First-principles data

Calculations on PbCu72Si23 [#187] with r2SCAN yield an E_form of -0.03 eV atom⁻¹.

With r2SCAN, we obtain for Al4MnGd [#51] a minimum anti-site pair energy of 1.44 eV.

Calculations on the (20-1) surface of Cs4KBi4 [C2/m] with r2SCAN+rVV10 (remark: perhaps lowered by a distortion) yield a specific surface energy of 0.21 J/m².

Calculations on PrCN2F [#63] with r2SCAN+rVV10 yield a cell volume per atom of 12.7 A^3/atom.

With r2SCAN+rVV10, we obtain for CdCuAgGeSe4 [#82] a minimum anti-site pair energy of 0.11 eV.

Calculations on SmMg2Si2 [P4/mmm] with r2SCAN yield an orientationally averaged coefficient of linear thermal expansion α_L at 300 K from fully quasiharmonic r²SCAN calculations of 13.4 10⁻⁶/K and a fraction of the positive contribution to thermal expansion canceled by modes with negative Grüneisen parameters at 300 K (r2SCAN) of 0.00 %.

Calculations on Ga2Pd [#225] with r2SCAN yield a (001) surface energy (lowest-energy termination) of 0.917 J/m².

Calculations on H-LaBO3 [P21/m] with r2SCAN yield a hole polaron level above the VBM of 1.86 eV, an E_ST (hole) of 0.59 eV and a depth of the small hole polaron state localised on oxygen of 1.86 eV.